Calculations on an Al atom occupying a Zr lattice site adjacent to a C atom occupying an O lattice site (Al_Zr–C_O) in baddeleyite (ZrO2) (charge +2, spin 1/2, on the O site with 3 Zr at a mean 2.09 Å, about C1 symmetry, nucleus: Zr with 7 O at 2.03 to 2.36 Å, 3.41 Å from the atom with the most spin) with r2SCAN on HSE06 geometries yield a quadrupole interaction constant eQV_zz/h for zirconium-91 of -36.6 MHz and a Voronoi spin population of the atom of 0.012 electrons.